* ZnAg2CuY4 [R-3m]: r²SCAN Y 4d orbital occupancy per atom 2.3, barycentre of the filled part of the Y 4d band referenced to the Fermi energy -1.88 eV, Cu 3d orbital occupancy per atom 9.7, barycentre of the filled part of the Cu 3d band referenced to the Fermi energy -3.08 eV, Ag 4d orbital occupancy per atom 9.7, barycentre of the filled part of the Ag 4d band referenced to the Fermi energy -5.36 eV
* V2WMoC3 [Cm]: r²SCAN product of resistivity and electron mean free path along the least favourable axis 16.4 ×10⁻¹⁶ Ω m²
* (H3O)HSO4 (sulfuric acid monohydrate) [P21/c]: r2SCAN+rVV10 H 1s orbital occupancy per atom 0.4, hydrogen 1s band centre (filled states only, valence band top at zero) -8.00 eV, S 3p orbital occupancy per atom 1.3, sulfur 3p band centre (filled states only, valence band top at zero) -6.03 eV, O 2p orbital occupancy per atom 4.9, oxygen 2p band centre (filled states only, valence band top at zero) -3.30 eV
* PdIr2Cr [R-3m]: r²SCAN product of resistivity and electron mean free path along the least favourable axis 19.2 ×10⁻¹⁶ Ω m²
* Al3Tm2Si2 [C2/m]: r²SCAN average Bader charge of Tm 1.39 e, average Bader charge of Al 0.34 e, average Bader charge of Si -1.90 e
* BaSrSb4 [Pm]: r2SCAN+rVV10 bulk modulus 36 GPa
* Al2TaTi [P4/mmm]: r²SCAN E_f -0.37 eV per atom
* Al4Zn4La3 [Immm]: r²SCAN Al 3p orbital occupancy per atom 2.6, barycentre of the filled part of the Al 3p band referenced to the Fermi energy -2.22 eV
* Zn4Rh2Ca [P42/mnm]: r²SCAN Rh–Zn nearest-neighbor distance 2.52 angstrom, Ca–Rh nearest-neighbor distance 2.92 angstrom
* Ni6SnSb [Pmm2]: r²SCAN volume-normalised absorption cross-section of a small spherical particle in water over 400–700 nm 24 μm²/μm³, volume-normalised absorption cross-section of a small spherical particle in water over 700–1350 nm 5.6 μm²/μm³
* SnAuV2 [I4/mmm]: r²SCAN Fermi-level density of states 0.43 per eV per atom
* Sn2Mn6CN [P4/mmm]: r²SCAN Mn 3d orbital occupancy per atom 5.6, barycentre of the filled part of the Mn 3d band referenced to the Fermi energy -3.24 eV, Sn 5s orbital occupancy per atom 1.6, barycentre of the filled part of the Sn 5s band referenced to the Fermi energy -8.43 eV, Sn 5p orbital occupancy per atom 3.3, barycentre of the filled part of the Sn 5p band referenced to the Fermi energy -3.65 eV